First-principles data

r2SCAN predicts that ScIn2AlO6 (space group R3) (at 300 K) has a lattice thermal conductivity κL of 11 W/m·K, an isotope-pure lattice thermal conductivity (LTC) of 11 W/m·K, a phonon thermal conductivity for a grain size of 100 nm of 5.6 W/m·K, a lattice thermal diffusivity (D_lat) of 4.0 mm²/s, an isochoric heat capacity Cv of 2.79 MJ/(m³ K) and a heat-capacity-weighted anharmonic linewidth-to-frequency ratio in percent of 1.7.
r2SCAN+rVV10 predicts that CuAlBr4 (space group P-42c) (at 300 K) has an a-axis phonon thermal conductivity κph of 0.63 W/m·K, a b-axis lattice thermal conductivity of 0.63 W/m·K and a κph ∥ c of 0.95 W/m·K.
r2SCAN predicts that BiMg2InO6 (space group R3) (at 600 K) has an a-axis phonon thermal conductivity κph of 4.8 W/m·K, a b-axis lattice thermal conductivity of 4.8 W/m·K and a κph ∥ c of 5.0 W/m·K.
r2SCAN gives CaO (space group P6_3/mmc) (at 600 K) an a-axis phonon thermal conductivity κph of 14 W/m·K, a b-axis lattice thermal conductivity of 14 W/m·K and a κph ∥ c of 29 W/m·K.
r2SCAN predicts that In6TeO12 (space group R-3) (at 600 K) has a lattice thermal conductivity κL of 2.5 W/m·K, an isotope-pure lattice thermal conductivity (LTC) of 2.5 W/m·K, a phonon thermal conductivity for a grain size of 100 nm of 2.0 W/m·K, a lattice thermal diffusivity (D_lat) of 0.79 mm²/s, an isochoric heat capacity Cv of 3.13 MJ/(m³ K) and a heat-capacity-weighted anharmonic linewidth-to-frequency ratio in percent of 5.4.
r2SCAN gives triclinic Mg2V2O7 (at 300 K) an a-axis phonon thermal conductivity κph of 2.6 W/m·K, a b-axis lattice thermal conductivity of 2.6 W/m·K and a κph ∥ c of 2.2 W/m·K.
r2SCAN gives GaAl(BO3)2 (space group R-3) (at 600 K) a lattice thermal conductivity κL of 9.8 W/m·K, an isotope-pure lattice thermal conductivity (LTC) of 10 W/m·K, a phonon thermal conductivity for a grain size of 100 nm of 7.6 W/m·K, a lattice thermal diffusivity (D_lat) of 2.4 mm²/s, an isochoric heat capacity Cv of 4.17 MJ/(m³ K) and a heat-capacity-weighted anharmonic linewidth-to-frequency ratio in percent of 1.9.
r2SCAN predicts that Y2Pd2O7 (space group Fd-3m) (at 600 K) has a lattice thermal conductivity κL of 6.8 W/m·K, an isotope-pure lattice thermal conductivity (LTC) of 6.8 W/m·K, a phonon thermal conductivity for a grain size of 100 nm of 4.2 W/m·K, a lattice thermal diffusivity (D_lat) of 2.1 mm²/s, an isochoric heat capacity Cv of 3.23 MJ/(m³ K) and a heat-capacity-weighted anharmonic linewidth-to-frequency ratio in percent of 3.1.
r2SCAN predicts that Pb4ZrTi3O12 (space group I4mm) (at 300 K) has a lattice thermal conductivity κL of 2.1 W/m·K, an isotope-pure lattice thermal conductivity (LTC) of 2.1 W/m·K, a phonon thermal conductivity for a grain size of 100 nm of 1.9 W/m·K, a lattice thermal diffusivity (D_lat) of 0.83 mm²/s, an isochoric heat capacity Cv of 2.52 MJ/(m³ K) and a heat-capacity-weighted anharmonic linewidth-to-frequency ratio in percent of 5.6.
r2SCAN+U predicts that ZnFeAlO4 (space group Imma) (at 600 K) has a lattice thermal conductivity κL of 9.6 W/m·K, an isotope-pure lattice thermal conductivity (LTC) of 9.7 W/m·K, a phonon thermal conductivity for a grain size of 100 nm of 6.1 W/m·K, a lattice thermal diffusivity (D_lat) of 2.6 mm²/s, an isochoric heat capacity Cv of 3.76 MJ/(m³ K) and a heat-capacity-weighted anharmonic linewidth-to-frequency ratio in percent of 3.0.
r2SCAN gives GaAlO3 (space group R32) (at 300 K) an a-axis phonon thermal conductivity κph of 14 W/m·K, a b-axis lattice thermal conductivity of 14 W/m·K and a κph ∥ c of 16 W/m·K.
r2SCAN+U gives BaNiP2O7 (space group P-1) (at 600 K) an a-axis phonon thermal conductivity κph of 1.9 W/m·K, a b-axis lattice thermal conductivity of 0.89 W/m·K and a κph ∥ c of 1.2 W/m·K.